Simulation summary

When Pb3O4 (Pbam) is calculated with HSE06+SOC, the undoped conductivity over relaxation time (900 K) is 5.7e-05 ×10¹⁸ per Ω m s.